DFT results

TiNiSi2 [Pmm2], Zn substituting for Si (site 1 of 2), 1 in 16 / r2SCAN / D(E) averaged from about 0.4 eV below to about 0.4 eV above E_F 0.474 states/eV per atom
TiPdCdZn [Pmm2], substitutional aluminum on the zinc site (AlZn), 12.5% Al-doped / PBE / D(E) averaged from about 0.4 eV below to about 0.4 eV above E_F 0.742 states/eV per atom
CoNiAl2 [Fm-3m], substitutional palladium on the cobalt site (PdCo), 1 in every 8 substituted / optB86b-vdW / D(E) averaged from about 0.4 eV below to about 0.4 eV above E_F 0.581 states/eV per atom / degree of spin polarisation around E_F -9.76 % / total magnetic moment per cell 4.127 μB / maximum site-projected spin moment 0.493 μB
Ti3WAl8 [Amm2], substitutional zirconium on the titanium site (ZrTi) (site 2 of 3), 1 in every 9 substituted / PBEsol / D(E) averaged from about 0.4 eV below to about 0.4 eV above E_F 0.514 states/eV per atom
Mg [Im-3m] / LDA (VWN) / D(E) averaged from about 0.4 eV below to about 0.4 eV above E_F 0.429 states/eV per atom
V2NbC3 [P-3m1] / PBEsol / D(E) averaged from about 0.4 eV below to about 0.4 eV above E_F 0.522 states/eV per atom
YNi2Si2 [I4/mmm], substitutional copper on the nickel site (CuNi), 25% Cu-doped / PBE / D(E) averaged from about 0.4 eV below to about 0.4 eV above E_F 0.512 states/eV per atom
ZrTiSi4 [Amm2], neutral vacancy on the silicon sublattice (VSi) (site 1 of 4), 30-atom host supercell / PBEsol / D(E) averaged from about 0.4 eV below to about 0.4 eV above E_F 0.294 states/eV per atom
V2CoNiSi2 [R3m] / PBEsol (remark: doubtful) / D(E) averaged from about 0.4 eV below to about 0.4 eV above E_F 0.723 states/eV per atom / degree of spin polarisation around E_F 42.10 %
AlB2-type VB2 [P6/mmm] / r2SCAN / D(E) averaged from about 0.4 eV below to about 0.4 eV above E_F 0.370 states/eV per atom
ThSiS [I4/mmm], neutral vacancy on the thorium sublattice (VTh), 30-atom host supercell / PBEsol / D(E) averaged from about 0.4 eV below to about 0.4 eV above E_F 0.334 states/eV per atom
HfTi2NbN4 [P3m1], substitutional bismuth on the titanium site (BiTi) (site 1 of 2), 1 in every 8 substituted / PBEsol / D(E) averaged from about 0.4 eV below to about 0.4 eV above E_F 0.402 states/eV per atom